Computed values

[HSE06@PBE] MoTe2, sheet, +3.6% biaxial strain in its plane: computed smallest direct gap = 1.405 eV
[GW (G0W0 from PBE)] Sn4S2TeSe (space group Pm), +2.4% biaxial strain in the (001) plane: computed smallest direct gap = 1.141 eV
[optB88-vdW] InGaAlAs3 (space group Imm2): computed smallest direct gap = 0.298 eV
[HSE06@PBE] tetragonal ordered NaCl0.75Br0.25 (space group I4/mmm, tetragonal), -0.75% biaxial strain parallel to (100): computed smallest direct gap = 5.960 eV
[DFT-PBE] hexagonal PtCs2 (space group P6_3/mmc, hexagonal): computed smallest direct gap = 1.712 eV
[HSE06@PBE] WO3 (space group Pm-3m), -1% uniaxial strain along [001]: computed smallest direct gap = 3.209 eV [experiment: unstrained WO3 (P21/c): smallest direct gap = 3.5 eV (direct optical gap, photoelectrochemical)]
[HSE06@PBE] trigonal ordered TlGaS0.5Se1.5 (space group P3m1, trigonal) (remark: doubtful: the gap is so narrow that the bands may be crossed or inverted): computed smallest direct gap = 0.152 eV
[vdW-DF-cx] ZrSSe (space group Cm): computed smallest direct gap = 0.697 eV